r2SCAN+rVV10 predicts that PtVSe5 (Cmcm) has a d_interlayer (bulk) of 6.18 angstrom and a shortest distance between atoms in adjacent layers of 3.69 angstrom. r2SCAN with HSE06 band edges gives Pm on Zr's site in Zr(PO4)F (C2/c) (in the growth that favours it most) (remark: further charges may be stable) an energy of defect formation with the Fermi level at the gap centre of 1.39 eV.